Simulation summary

Task: estimate the r²SCAN result for interstitial O near the interface of Al2O3 on cation-terminated In0.5Ga0.5As(001) (5.8 Å into the amorphous Al2O3 from interface 1, the upper cation-terminated (001) face of In0.5Ga0.5As against Al2O3, bonded to 2 Al + 1 O at charge 0, bonded to 3 Al at charge -2) (remark: one site in one model; one charge is only metastable; includes a wider rearrangement of the stack; not converged with the cell's size; the same calculation in HSE06 missed its lab check).
Answer: Fermi level position above the In0.5Ga0.5As VBM where the stable charge state changes between 0 and -2 -1.18 eV